Q: What does mBJ give for Cu2TeI6 (#148)?
A: The CBM effective mass is 2.29 mₑ.

Q: What does DFT-LDA give for Ag2TeI6 (#148) (remark: doubtful)?
A: The CBM effective mass is 0.67 mₑ.

Task: estimate the HSE06+D3(BJ) result for C10H8BrAs3O2 (#11).
Answer: CBM effective mass 3.09 mₑ

Task: estimate the r2SCAN+rVV10 result for HgBe7S5Se3 (#156).
Answer: CBM effective mass 0.91 mₑ